Calculated properties

PBEsol run on PbO2 (space group Pnnm), (100) surface, 12.5 Å film finished: electron affinity = 7.38 eV
HSE12s run on (11-20) Li2TiN2 surface (space group P-3m1), 6.1 Å thick film finished: electron affinity = 1.62 eV
HISS+SOC run on (100) CdHg2SeTe2 surface (space group Cmc2_1), 20.2 Å thick film finished: electron affinity = 4.50 eV
r2SCAN+rVV10+SOC run on ZrPtSe4 (space group C2/m), two-dimensional structure, thickness 1 layer finished: electron affinity = 4.67 eV
r²SCAN run on (010) Pb3TeO4I2 surface (space group Amm2), 8.6 Å thick film finished: electron affinity = 4.72 eV
LDA run on (010) SnTaNbO6 surface (space group Cm), 3.8 Å thick film finished: electron affinity = 3.86 eV
PBEsol run on (101) Ba4SnF10 surface (space group I4/m), 10.3 Å thick film finished: electron affinity = 0.83 eV
LDA run on (11-20) Cd2Zn3S2Se3 surface (space group R3m), 6.0 Å thick film finished: electron affinity = 4.15 eV
r²SCAN run on (11-20) SrZn2F6 surface (space group P-31m), 10.6 Å thick film finished: electron affinity = 2.93 eV
r²SCAN run on MgTiIrAl (space group F-43m), (110) surface, 4.4 Å film finished: electron affinity = 4.10 eV
rVV10 run on WMoTe4 (space group Cmm2), two-dimensional structure, number of layers: 2 finished: electron affinity = 3.92 eV
r²SCAN run on Sr2ScSbO6 (space group P21/c), (010) surface, 11.4 Å film finished: electron affinity = 3.47 eV